Relaxed structures from a DFT study of interstitial B at the Si core of the basal 90° Shockley partial in SiC (P63mc)

They can include metastable forms and reference structures, such as a clean host or a free molecule. Learned potentials proposed many of the starting structures, and made any amorphous part.

The defect in the dipole's cell (BC448Si448, charge -1), relaxed in r2SCAN:
897
Lattice="19.5527 -20.1928 -1.5565 17.7566 20.1928 1.5522 0 0 12.3107" pbc="T T T"
C 8.894 -5.503 -0.064
C 17.577 -17.971 -0.007
Si 19.366 -17.345 -0.005
C 19.45 -15.452 -0.008
Si 15.933 -14.801 -0.006
Si 21.239 -14.824 -0.011
C 15.968 -12.91 -0.009
C 21.282 -12.922 -0.014
Si 14.203 -12.28 -0.01
Si 19.51 -12.289 -0.012
Si 24.852 -12.309 -0.022
C 14.205 -10.405 -0.013
C 19.522 -10.397 -0.013
C 24.868 -10.401 -0.017
Si 12.43 -9.793 -0.015
Si 17.744 -9.768 -0.013
Si 23.087 -9.752 -0.015
Si 28.436 -9.769 -0.018
C 12.414 -7.919 -0.02
C 17.725 -7.875 -0.013
C 23.082 -7.846 -0.014
C 28.454 -7.849 -0.012
Si 8.886 -7.352 -0.037
Si 14.175 -7.286 -0.014
Si 19.496 -7.239 -0.013
Si 24.868 -7.189 -0.016
Si 30.25 -7.236 -0.007
C 14.134 -5.409 -0.011
C 19.442 -5.349 -0.013
C 24.844 -5.292 -0.016
C 30.297 -5.342 0.001
Si 10.649 -4.888 -0.021
Si 5.413 -4.811 -0.022
Si 15.879 -4.751 -0.01
Si 21.212 -4.699 -0.017
Si 32.107 -4.719 -0.003
Si 26.66 -4.597 0.008
C 10.656 -3.058 -0.011
C 5.495 -2.925 -0.019
C 15.775 -2.859 -0.004
C 21.087 -2.804 -0.023
C 32.226 -2.82 0.003
B 26.644 -2.587 0.015
Si 13.991 -2.257 0
Si 3.795 -2.238 0.012
Si 19.27 -2.196 -0.013
Si 30.445 -2.174 -0.004
Si 24.676 -2.059 -0.024
C 13.782 -0.37 0.023
C 19.045 -0.31 -0.011
C 30.741 -0.272 0.004
C 36.015 -0.31 0.002
C 4.057 -0.346 0.073
Si 5.933 0.243 0.123
Si 11.99 0.225 0.068
Si 27.111 0.625 0.454
Si 9.406 0.202 1.2
C 8.076 -3.027 1.361
Si 25.031 0.565 1.419
C 8.964 2.092 1.411
C 20.23 -17.982 1.538
Si 22.037 -17.363 1.539
C 22.116 -15.467 1.53
C 16.803 -15.437 1.532
Si 23.917 -14.851 1.521
Si 18.58 -14.811 1.53
C 13.323 -12.885 1.53
C 18.621 -12.915 1.528
C 23.952 -12.94 1.52
Si 16.855 -12.285 1.528
Si 22.178 -12.294 1.524
C 11.549 -10.41 1.526
C 16.86 -10.401 1.526
C 22.193 -10.395 1.525
C 27.542 -10.416 1.52
Si 9.774 -9.805 1.522
Si 15.085 -9.78 1.526
Si 20.412 -9.76 1.526
Si 25.764 -9.752 1.521
C 9.768 -7.94 1.51
C 15.066 -7.896 1.524
C 20.397 -7.861 1.526
C 25.77 -7.835 1.524
Si 11.533 -7.326 1.524
Si 16.829 -7.258 1.526
Si 22.177 -7.218 1.523
Si 27.561 -7.191 1.53
C 6.261 -5.453 1.515
C 11.513 -5.465 1.527
C 16.777 -5.373 1.528
C 22.129 -5.324 1.522
C 27.58 -5.291 1.544
Si 8.034 -4.876 1.456
Si 13.247 -4.79 1.527
Si 18.533 -4.725 1.526
Si 23.911 -4.656 1.51
Si 29.398 -4.668 1.535
C 2.897 -2.871 1.543
C 13.17 -2.899 1.538
C 18.414 -2.832 1.527
C 23.773 -2.762 1.512
Si 6.377 -2.358 1.526
Si 11.399 -2.313 1.524
Si 16.613 -2.218 1.536
Si 21.948 -2.169 1.52
Si 33.15 -2.191 1.544
C 21.671 -0.283 1.519
C 33.394 -0.296 1.534
Si 19.882 0.331 1.533
Si 35.176 0.327 1.542
Si 29.953 0.383 1.547
C 14.376 2.174 1.546
C 19.708 2.225 1.537
C 24.875 2.427 1.549
Si 5.179 2.796 1.545
Si 10.749 2.754 1.513
Si 16.147 2.819 1.541
Si 21.449 2.876 1.535
C 5.245 4.696 1.535
C 10.685 4.654 1.528
C 16.062 4.71 1.539
C 21.383 4.762 1.542
C 31.917 4.774 1.549
Si 7.053 5.306 1.507
Si 12.466 5.31 1.536
Si 17.832 5.355 1.538
Si 23.133 5.421 1.549
C 7.076 7.225 1.524
C 12.443 7.218 1.538
C 17.795 7.25 1.54
C 23.111 7.298 1.546
C 28.422 7.326 1.544
Si 10.654 7.847 1.536
Si 16.011 7.866 1.54
Si 21.336 7.895 1.542
Si 26.646 7.92 1.546
C 10.662 9.759 1.541
C 16.009 9.759 1.542
C 21.327 9.772 1.54
C 26.644 9.782 1.537
Si 14.232 10.393 1.542
Si 19.557 10.398 1.542
Si 24.867 10.388 1.538
C 14.259 12.297 1.547
C 19.575 12.288 1.544
C 24.869 12.255 1.534
Si 16.045 12.923 1.547
Si 21.35 12.901 1.541
C 21.395 14.782 1.543
C 29.507 -2.77 1.554
Si 27.705 -2.06 1.585
C 11.155 -0.424 1.589
C 1.348 -0.318 1.556
C 16.386 -0.333 1.553
Si 3.153 0.302 1.57
Si 14.568 0.281 1.579
C 3.35 2.193 1.553
C 30.086 2.284 1.568
Si 31.854 2.885 1.553
Si 26.63 3.03 1.614
C 26.645 4.879 1.579
Si 28.415 5.461 1.55
C 16.108 14.816 1.551
Si 17.9 15.446 1.551
C 18.018 17.342 1.558
Si 16.269 17.986 1.558
C 28.185 -0.197 1.723
C 6.746 -0.522 1.759
C 8.279 -0.528 2.472
Si 8.812 -2.358 2.905
Si 8.886 -7.339 3.044
C 8.882 -5.479 3.019
Si 10.622 -4.833 3.047
Si 24.689 -2.115 3.016
C 30.829 -0.254 3.05
C 24.363 -0.228 2.992
Si 22.528 0.365 3.039
Si 7.939 2.717 2.971
C 7.951 4.638 3.025
C 17.572 -17.969 3.075
Si 19.362 -17.344 3.075
C 19.448 -15.451 3.07
Si 15.944 -14.787 3.071
Si 21.237 -14.823 3.068
C 15.974 -12.902 3.069
C 21.28 -12.922 3.064
Si 14.206 -12.282 3.07
Si 19.509 -12.289 3.067
Si 24.854 -12.311 3.056
C 14.207 -10.408 3.067
C 19.521 -10.397 3.066
C 24.869 -10.401 3.061
Si 12.433 -9.797 3.064
Si 17.743 -9.769 3.066
Si 23.088 -9.753 3.062
Si 28.436 -9.766 3.062
C 12.421 -7.928 3.058
C 17.723 -7.876 3.066
C 23.083 -7.842 3.063
C 28.452 -7.845 3.071
Si 14.177 -7.287 3.062
Si 19.495 -7.24 3.065
Si 24.868 -7.19 3.058
Si 30.244 -7.217 3.075
C 14.137 -5.409 3.062
C 19.441 -5.351 3.065
C 24.843 -5.281 3.056
C 30.28 -5.303 3.087
Si 5.414 -4.816 3.064
Si 15.879 -4.749 3.067
Si 21.209 -4.703 3.06
Si 32.102 -4.708 3.078
Si 26.641 -4.612 3.054
C 5.502 -2.939 3.073
C 10.578 -2.938 3.054
C 15.773 -2.856 3.073
C 21.079 -2.81 3.061
C 32.211 -2.813 3.091
C 26.587 -2.684 3.073
Si 13.982 -2.251 3.082
Si 3.791 -2.248 3.082
Si 19.266 -2.198 3.067
Si 30.438 -2.125 3.08
C 13.697 -0.369 3.136
C 3.974 -0.349 3.113
C 19.035 -0.314 3.067
C 36.015 -0.307 3.092
Si 5.766 0.24 3.147
Si 0.509 0.319 3.102
Si 17.241 0.309 3.081
Si 32.571 0.35 3.072
C 6.065 2.13 3.068
C 11.658 2.116 3.084
C 17.06 2.203 3.078
C 32.71 2.248 3.087
C 22.331 2.257 3.076
C 27.513 2.396 3.144
Si 13.449 2.778 3.086
Si 18.813 2.845 3.074
Si 34.482 2.864 3.084
Si 24.042 2.951 3.095
Si 29.269 2.997 3.095
C 13.373 4.676 3.078
C 18.731 4.733 3.077
C 24.012 4.823 3.1
C 29.293 4.852 3.085
Si 9.756 5.275 3.063
Si 15.153 5.331 3.079
Si 20.49 5.381 3.078
Si 31.064 5.432 3.085
Si 25.764 5.468 3.106
C 9.757 7.2 3.073
C 15.121 7.233 3.079
C 20.457 7.269 3.08
C 25.76 7.331 3.091
Si 7.977 7.86 3.067
Si 13.333 7.852 3.079
Si 18.679 7.88 3.079
Si 23.986 7.917 3.084
Si 29.307 7.918 3.083
C 13.337 9.755 3.082
C 18.672 9.766 3.08
C 23.981 9.781 3.078
Si 11.558 10.404 3.083
Si 16.899 10.396 3.081
Si 22.21 10.397 3.079
C 11.583 12.318 3.092
C 16.924 12.293 3.085
C 22.219 12.276 3.079
Si 13.376 12.936 3.088
Si 18.703 12.917 3.084
Si 23.993 12.872 3.072
C 13.434 14.832 3.095
C 18.762 14.806 3.088
Si 20.545 15.428 3.085
Si 15.237 15.456 3.093
C 15.358 17.353 3.1
Si 18.919 17.977 3.098
Si 11.82 0.216 3.184
Si 27.872 0.58 3.417
Si 8.34 0.212 4.293
C 8.062 -3.007 4.495
Si 29.961 0.532 4.493
C 8.793 2.079 4.502
C 20.224 -17.981 4.614
Si 22.032 -17.36 4.614
C 22.114 -15.466 4.606
C 16.798 -15.44 4.611
Si 18.577 -14.813 4.61
Si 23.915 -14.849 4.597
C 13.319 -12.894 4.609
C 18.62 -12.916 4.607
C 23.951 -12.939 4.596
Si 16.854 -12.286 4.609
Si 22.177 -12.294 4.602
C 11.55 -10.412 4.604
C 16.86 -10.401 4.607
C 22.192 -10.394 4.602
C 27.54 -10.416 4.597
Si 9.774 -9.806 4.598
Si 15.085 -9.779 4.605
Si 20.412 -9.76 4.604
Si 25.763 -9.752 4.599
C 9.769 -7.943 4.583
C 15.065 -7.894 4.603
C 20.398 -7.86 4.604
C 25.767 -7.829 4.601
Si 11.532 -7.324 4.588
Si 16.829 -7.258 4.605
Si 22.178 -7.218 4.601
Si 27.554 -7.18 4.605
C 6.262 -5.46 4.597
C 11.511 -5.46 4.58
C 16.777 -5.373 4.606
C 22.133 -5.321 4.601
C 27.547 -5.25 4.614
Si 8.025 -4.867 4.555
Si 13.253 -4.801 4.601
Si 18.533 -4.726 4.605
Si 23.915 -4.662 4.593
Si 29.35 -4.612 4.606
C 2.9 -2.865 4.623
C 13.184 -2.921 4.61
C 18.413 -2.834 4.608
C 23.812 -2.759 4.584
C 29.352 -2.637 4.608
Si 11.418 -2.367 4.624
Si 6.381 -2.299 4.609
Si 16.614 -2.219 4.613
Si 21.953 -2.169 4.592
Si 33.144 -2.185 4.618
Si 27.374 -2.065 4.647
C 16.399 -0.333 4.619
C 21.676 -0.288 4.573
C 33.367 -0.29 4.629
Si 14.592 0.283 4.637
Si 19.88 0.329 4.596
Si 35.161 0.331 4.63
Si 25.084 0.397 4.569
C 3.364 2.188 4.638
C 14.391 2.176 4.62
C 19.705 2.223 4.612
C 24.937 2.302 4.619
C 30.133 2.388 4.628
Si 10.68 2.681 4.597
Si 5.198 2.782 4.629
Si 16.154 2.822 4.617
Si 21.445 2.872 4.61
Si 31.884 2.929 4.625
C 10.651 4.614 4.608
C 5.252 4.686 4.615
C 16.066 4.711 4.616
C 21.38 4.76 4.617
C 31.935 4.803 4.623
C 26.646 4.854 4.642
Si 7.06 5.292 4.587
Si 12.449 5.29 4.614
Si 17.833 5.356 4.616
Si 23.125 5.432 4.623
Si 28.416 5.45 4.631
C 7.078 7.218 4.602
C 12.435 7.208 4.616
C 17.796 7.251 4.618
C 23.106 7.305 4.622
C 28.421 7.319 4.624
Si 10.651 7.847 4.613
Si 16.012 7.866 4.617
Si 21.333 7.898 4.619
Si 26.647 7.923 4.625
C 10.66 9.759 4.618
C 16.01 9.76 4.62
C 21.326 9.774 4.618
C 26.644 9.782 4.615
Si 14.233 10.396 4.62
Si 19.556 10.399 4.62
Si 24.869 10.391 4.615
C 14.262 12.299 4.625
C 19.575 12.288 4.622
C 24.87 12.261 4.611
Si 16.047 12.924 4.625
Si 21.349 12.901 4.62
C 16.11 14.817 4.63
C 21.394 14.781 4.622
Si 17.902 15.448 4.629
C 18.019 17.345 4.638
Si 16.27 17.988 4.639
C 6.595 -0.403 4.689
C 1.363 -0.318 4.651
C 26.855 -0.224 4.732
Si 3.18 0.297 4.672
Si 26.647 2.995 4.656
C 11.024 -0.537 4.833
C 9.483 -0.557 5.511
Si 8.978 -2.387 5.969
C 19.447 -15.453 6.149
Si 15.929 -14.805 6.149
Si 21.237 -14.825 6.146
C 15.965 -12.913 6.146
C 21.281 -12.923 6.143
Si 14.201 -12.283 6.147
Si 19.509 -12.29 6.145
Si 24.852 -12.309 6.134
C 14.204 -10.408 6.144
C 19.522 -10.398 6.144
C 24.867 -10.399 6.138
Si 12.43 -9.794 6.142
Si 17.744 -9.769 6.145
Si 23.087 -9.752 6.141
Si 28.435 -9.766 6.136
C 12.415 -7.919 6.136
C 17.725 -7.875 6.144
C 23.082 -7.843 6.141
C 28.45 -7.839 6.14
Si 8.887 -7.352 6.119
Si 14.175 -7.286 6.142
Si 19.497 -7.24 6.143
Si 24.866 -7.193 6.141
Si 30.244 -7.216 6.135
C 8.894 -5.503 6.091
C 14.134 -5.409 6.144
C 19.444 -5.35 6.143
C 24.838 -5.283 6.144
C 30.275 -5.3 6.132
Si 10.649 -4.888 6.135
Si 5.414 -4.811 6.134
Si 15.879 -4.751 6.145
Si 21.213 -4.702 6.141
Si 32.093 -4.701 6.143
C 10.656 -3.058 6.144
C 5.496 -2.925 6.137
C 21.093 -2.807 6.139
C 32.179 -2.795 6.142
Si 19.27 -2.197 6.145
Si 30.386 -2.12 6.132
C 19.046 -0.312 6.147
C 24.22 -0.254 6.086
C 30.641 -0.225 6.108
Si 22.475 0.355 6.119
Si 32.488 0.36 6.142
C 11.684 2.117 6.139
C 22.329 2.255 6.142
Si 7.95 2.721 6.09
Si 24.044 2.95 6.14
C 7.954 4.641 6.124
Si 9.756 5.278 6.142
C 9.757 7.202 6.15
Si 7.976 7.86 6.144
C 17.565 -17.972 6.153
Si 19.359 -17.347 6.154
Si 26.631 -4.621 6.17
C 15.774 -2.86 6.152
C 26.568 -2.688 6.215
Si 13.991 -2.257 6.155
Si 3.796 -2.238 6.168
Si 24.646 -2.113 6.153
C 13.782 -0.37 6.179
C 4.058 -0.346 6.23
C 36.006 -0.307 6.167
Si 11.99 0.225 6.223
Si 0.496 0.32 6.177
Si 17.235 0.309 6.161
C 6.096 2.139 6.184
C 17.058 2.202 6.158
C 32.691 2.248 6.165
C 27.491 2.38 6.199
Si 13.461 2.79 6.15
Si 18.814 2.842 6.153
Si 29.255 2.945 6.173
Si 34.472 2.86 6.166
C 13.378 4.683 6.153
C 18.731 4.731 6.155
C 24.013 4.82 6.15
C 29.284 4.819 6.171
Si 15.155 5.335 6.153
Si 20.49 5.378 6.156
Si 31.056 5.418 6.164
Si 25.767 5.461 6.172
C 15.122 7.235 6.155
C 20.457 7.268 6.157
C 25.762 7.325 6.164
Si 13.333 7.852 6.153
Si 18.679 7.879 6.157
Si 23.987 7.915 6.159
Si 29.307 7.917 6.162
C 13.336 9.755 6.156
C 18.673 9.766 6.158
C 23.983 9.78 6.155
Si 11.558 10.405 6.156
Si 16.9 10.396 6.159
Si 22.21 10.396 6.157
C 11.584 12.319 6.162
C 16.926 12.293 6.162
C 22.22 12.275 6.157
Si 13.377 12.938 6.164
Si 18.704 12.918 6.162
Si 23.994 12.869 6.152
C 13.433 14.836 6.169
C 18.763 14.807 6.166
Si 20.546 15.431 6.164
Si 15.236 15.459 6.168
C 15.352 17.357 6.176
Si 18.923 17.978 6.179
Si 5.933 0.243 6.279
Si 27.128 0.565 6.412
Si 9.406 0.202 7.356
C 8.076 -3.028 7.517
Si 25.049 0.563 7.539
Si 8.034 -4.876 7.612
C 8.964 2.092 7.567
C 20.226 -17.984 7.693
Si 22.035 -17.364 7.694
C 22.115 -15.468 7.686
C 16.792 -15.445 7.688
Si 23.916 -14.851 7.677
Si 18.573 -14.816 7.687
C 13.32 -12.896 7.687
C 18.618 -12.918 7.684
C 23.952 -12.941 7.675
Si 16.85 -12.291 7.685
Si 22.177 -12.294 7.68
C 11.549 -10.414 7.682
C 16.859 -10.405 7.683
C 22.193 -10.394 7.681
C 27.541 -10.417 7.673
Si 9.774 -9.807 7.678
Si 15.085 -9.782 7.682
Si 20.412 -9.76 7.682
Si 25.763 -9.753 7.677
C 9.768 -7.942 7.665
C 15.066 -7.897 7.68
C 20.398 -7.86 7.682
C 25.769 -7.831 7.68
Si 11.533 -7.327 7.68
Si 16.829 -7.259 7.682
Si 22.178 -7.218 7.682
Si 27.559 -7.191 7.685
C 6.261 -5.454 7.671
C 11.513 -5.466 7.683
C 16.777 -5.373 7.684
C 22.132 -5.323 7.682
C 27.571 -5.273 7.69
Si 13.246 -4.79 7.682
Si 18.533 -4.726 7.682
Si 23.913 -4.662 7.687
Si 29.398 -4.673 7.687
C 2.897 -2.871 7.698
C 13.17 -2.899 7.694
C 18.412 -2.833 7.683
C 23.799 -2.766 7.691
C 29.468 -2.769 7.688
Si 6.377 -2.358 7.681
Si 11.399 -2.313 7.679
Si 16.612 -2.219 7.692
Si 21.951 -2.169 7.684
Si 33.133 -2.188 7.684
Si 27.661 -2.11 7.709
C 11.155 -0.424 7.745
C 1.348 -0.319 7.712
C 16.386 -0.333 7.709
C 21.68 -0.286 7.675
C 33.331 -0.291 7.687
C 28.103 -0.24 7.734
Si 3.153 0.302 7.726
Si 14.567 0.281 7.734
Si 19.885 0.33 7.688
Si 35.144 0.329 7.698
Si 29.895 0.381 7.705
C 3.35 2.193 7.709
C 14.376 2.174 7.702
C 19.711 2.224 7.69
C 30.067 2.273 7.713
C 24.886 2.415 7.694
Si 5.178 2.796 7.7
Si 10.749 2.753 7.668
Si 16.147 2.819 7.696
Si 21.453 2.873 7.686
Si 31.842 2.879 7.706
Si 26.633 3.03 7.72
C 5.245 4.695 7.691
C 10.684 4.654 7.684
C 16.062 4.71 7.694
C 21.384 4.759 7.693
C 31.91 4.768 7.703
C 26.649 4.872 7.718
Si 7.053 5.306 7.662
Si 12.466 5.31 7.692
Si 17.831 5.355 7.693
Si 23.134 5.42 7.697
Si 28.42 5.452 7.709
C 7.075 7.225 7.68
C 12.442 7.219 7.693
C 17.795 7.25 7.695
C 23.111 7.297 7.697
C 28.423 7.319 7.701
Si 10.653 7.847 7.69
Si 16.011 7.866 7.695
Si 21.336 7.895 7.695
Si 26.648 7.918 7.703
C 10.659 9.76 7.693
C 16.01 9.759 7.697
C 21.328 9.772 7.695
C 26.645 9.78 7.692
Si 14.233 10.394 7.697
Si 19.558 10.398 7.697
Si 24.868 10.388 7.694
C 14.262 12.297 7.699
C 19.576 12.288 7.7
C 24.869 12.255 7.689
Si 16.047 12.924 7.701
Si 21.35 12.901 7.697
C 16.109 14.817 7.705
C 21.396 14.782 7.699
Si 17.901 15.447 7.705
C 18.017 17.344 7.713
Si 16.268 17.989 7.712
C 6.747 -0.523 7.914
C 8.279 -0.528 8.627
Si 8.812 -2.358 9.06
C 24.386 -0.212 9.142
Si 7.939 2.717 9.126
C 17.565 -17.974 9.228
Si 19.358 -17.347 9.229
C 19.445 -15.453 9.225
Si 15.929 -14.806 9.228
Si 21.235 -14.824 9.222
C 15.967 -12.914 9.225
C 21.279 -12.922 9.219
Si 14.203 -12.285 9.225
Si 19.508 -12.29 9.222
Si 24.854 -12.311 9.211
C 14.206 -10.411 9.221
C 19.521 -10.398 9.221
C 24.869 -10.401 9.216
Si 12.433 -9.798 9.219
Si 17.743 -9.77 9.221
Si 23.09 -9.751 9.219
Si 28.437 -9.77 9.214
C 12.421 -7.929 9.213
C 17.724 -7.877 9.221
C 28.454 -7.852 9.218
C 23.087 -7.839 9.219
Si 8.886 -7.34 9.199
Si 14.177 -7.287 9.217
Si 19.496 -7.24 9.221
Si 24.874 -7.187 9.222
Si 30.251 -7.238 9.216
C 8.883 -5.479 9.174
C 14.137 -5.41 9.217
C 19.441 -5.351 9.221
C 24.856 -5.273 9.222
C 30.298 -5.343 9.216
Si 5.414 -4.817 9.22
Si 10.622 -4.833 9.203
Si 15.879 -4.749 9.222
Si 21.21 -4.701 9.221
Si 32.108 -4.72 9.223
Si 26.662 -4.607 9.231
C 5.501 -2.939 9.228
C 10.578 -2.939 9.209
C 15.771 -2.856 9.228
C 21.078 -2.809 9.215
C 32.225 -2.821 9.221
C 26.65 -2.658 9.204
Si 13.982 -2.251 9.237
Si 3.79 -2.248 9.237
Si 19.266 -2.198 9.221
Si 30.45 -2.173 9.237
Si 24.725 -2.097 9.214
C 19.037 -0.313 9.22
C 30.716 -0.271 9.249
C 36.003 -0.309 9.238
Si 17.242 0.31 9.235
Si 32.506 0.34 9.242
Si 22.537 0.371 9.192
C 6.066 2.13 9.223
C 11.658 2.116 9.239
C 17.061 2.203 9.232
C 32.679 2.235 9.247
C 22.332 2.261 9.225
Si 13.449 2.778 9.242
Si 18.815 2.845 9.228
Si 34.462 2.856 9.244
Si 24.041 2.963 9.245
C 7.951 4.638 9.18
C 13.373 4.676 9.233
C 18.733 4.733 9.231
C 24.013 4.829 9.244
C 29.29 4.824 9.247
Si 9.756 5.275 9.218
Si 15.153 5.331 9.234
Si 20.491 5.38 9.231
Si 31.056 5.417 9.244
C 9.756 7.201 9.228
C 15.121 7.233 9.234
C 20.458 7.269 9.233
C 25.764 7.321 9.245
Si 7.976 7.859 9.221
Si 13.333 7.852 9.234
Si 18.68 7.879 9.234
Si 23.989 7.912 9.237
Si 29.307 7.913 9.24
C 13.337 9.755 9.235
C 18.673 9.766 9.235
C 23.983 9.777 9.233
Si 11.558 10.404 9.23
Si 16.9 10.396 9.236
Si 22.211 10.395 9.234
C 11.583 12.318 9.229
C 16.925 12.293 9.239
C 22.22 12.274 9.235
Si 13.376 12.937 9.235
Si 18.704 12.917 9.239
Si 23.994 12.871 9.228
C 13.431 14.836 9.235
C 18.762 14.806 9.243
Si 20.545 15.428 9.24
Si 15.234 15.46 9.241
C 15.347 17.359 9.243
C 3.975 -0.35 9.268
C 13.696 -0.369 9.292
Si 5.767 0.24 9.302
Si 11.819 0.216 9.34
Si 0.503 0.317 9.253
Si 27.523 0.584 9.287
C 27.5 2.41 9.256
Si 29.261 2.959 9.25
Si 25.771 5.454 9.261
Si 18.919 17.977 9.253
Si 8.34 0.212 10.448
C 9.769 -7.944 10.738
Si 11.532 -7.324 10.743
C 11.511 -5.46 10.736
Si 8.025 -4.868 10.71
C 8.061 -3.007 10.65
C 23.8 -2.743 10.734
Si 21.958 -2.164 10.744
Si 27.722 -2.138 10.742
C 21.678 -0.281 10.725
C 28.207 -0.345 10.666
Si 19.883 0.331 10.749
Si 25.066 0.454 10.742
C 8.793 2.079 10.657
Si 7.06 5.292 10.742
C 20.226 -17.981 10.766
Si 22.033 -17.36 10.768
C 22.115 -15.466 10.76
C 16.796 -15.444 10.766
Si 18.576 -14.815 10.764
Si 23.915 -14.85 10.752
C 13.32 -12.896 10.764
C 18.619 -12.918 10.761
C 23.952 -12.94 10.75
Si 16.852 -12.289 10.762
Si 22.177 -12.294 10.756
C 11.55 -10.413 10.758
C 16.859 -10.404 10.76
C 22.193 -10.394 10.756
C 27.542 -10.418 10.751
Si 9.774 -9.807 10.752
Si 15.085 -9.779 10.759
Si 20.413 -9.759 10.759
Si 25.764 -9.753 10.755
C 15.065 -7.895 10.758
C 20.399 -7.858 10.758
C 25.771 -7.835 10.757
Si 16.828 -7.258 10.759
Si 22.18 -7.214 10.759
Si 27.561 -7.188 10.758
C 6.262 -5.46 10.752
C 16.776 -5.373 10.761
C 22.137 -5.318 10.757
C 27.581 -5.281 10.761
Si 13.252 -4.801 10.756
Si 18.532 -4.726 10.76
Si 29.415 -4.696 10.765
Si 23.923 -4.646 10.762
C 2.899 -2.865 10.777
C 13.184 -2.921 10.765
C 18.412 -2.833 10.761
C 29.54 -2.825 10.755
Si 11.418 -2.367 10.779
Si 6.381 -2.299 10.764
Si 16.614 -2.219 10.767
Si 33.148 -2.197 10.77
C 6.595 -0.403 10.844
C 1.362 -0.319 10.8
C 16.4 -0.333 10.774
C 33.362 -0.299 10.773
Si 3.18 0.297 10.824
Si 14.593 0.283 10.792
Si 35.155 0.326 10.777
Si 29.901 0.398 10.808
C 3.364 2.187 10.792
C 14.392 2.176 10.775
C 19.705 2.225 10.765
C 24.898 2.344 10.775
C 30.059 2.29 10.8
Si 10.68 2.681 10.752
Si 5.199 2.781 10.783
Si 16.155 2.822 10.772
Si 21.444 2.877 10.764
Si 31.838 2.882 10.789
Si 26.639 2.954 10.832
C 10.652 4.614 10.763
C 5.252 4.685 10.77
C 16.067 4.711 10.771
C 21.381 4.763 10.769
C 26.65 4.832 10.798
C 31.913 4.77 10.783
Si 12.449 5.29 10.769
Si 17.835 5.356 10.771
Si 23.128 5.432 10.777
Si 28.414 5.437 10.79
C 7.079 7.218 10.757
C 12.435 7.207 10.77
C 17.797 7.251 10.773
C 23.107 7.305 10.776
C 28.421 7.311 10.779
Si 10.652 7.847 10.767
Si 16.013 7.866 10.772
Si 21.334 7.897 10.773
Si 26.648 7.917 10.78
C 10.662 9.759 10.77
C 16.01 9.76 10.774
C 21.326 9.773 10.773
C 26.644 9.778 10.77
Si 14.232 10.395 10.774
Si 19.556 10.398 10.775
Si 24.869 10.388 10.771
C 14.259 12.3 10.775
C 19.574 12.288 10.777
C 24.87 12.258 10.766
Si 16.045 12.924 10.777
Si 21.349 12.9 10.775
C 16.107 14.818 10.78
C 21.394 14.78 10.777
Si 17.9 15.448 10.782
C 18.015 17.346 10.789
Si 16.264 17.987 10.788
C 11.024 -0.537 10.989
C 26.785 0.102 11.01
C 9.483 -0.557 11.667
Si 8.978 -2.387 12.124
C 24.201 -0.201 12.25
Si 7.95 2.721 12.245
Si 0.499 0.319 12.327
Si 17.236 0.309 12.315
Si 32.531 0.34 12.317
Si 22.468 0.376 12.277
C 6.096 2.139 12.339
C 11.685 2.117 12.295
C 17.058 2.203 12.313
C 32.689 2.236 12.322
C 22.314 2.27 12.302
Si 13.461 2.79 12.305
Si 18.815 2.842 12.308
Si 34.47 2.857 12.32
Si 24.031 2.965 12.304
C 7.955 4.641 12.279
C 13.378 4.683 12.308
C 18.733 4.731 12.31
C 24.009 4.831 12.312
C 29.287 4.82 12.329
Si 9.756 5.278 12.298
Si 15.156 5.334 12.308
Si 20.492 5.379 12.311
Si 31.053 5.416 12.321
Si 25.77 5.452 12.33
C 9.758 7.203 12.305
C 15.123 7.234 12.31
C 20.458 7.269 12.313
C 25.764 7.32 12.319
Si 7.977 7.859 12.299
Si 13.334 7.851 12.309
Si 18.68 7.879 12.312
Si 23.989 7.911 12.315
Si 29.307 7.916 12.315
C 13.338 9.753 12.311
C 18.672 9.766 12.313
C 23.983 9.778 12.311
Si 11.56 10.4 12.312
Si 16.899 10.396 12.314
Si 22.211 10.395 12.312
C 11.585 12.31 12.316
C 16.923 12.294 12.317
C 22.22 12.274 12.312
Si 13.376 12.933 12.317
Si 18.703 12.918 12.316
Si 23.994 12.868 12.307
C 13.435 14.829 12.321
C 18.761 14.807 12.32
Si 20.545 15.43 12.319
Si 15.237 15.456 12.322
C 15.357 17.353 12.327
Si 18.92 17.978 12.332
C 27.49 2.421 12.417
Si 29.242 2.945 12.355
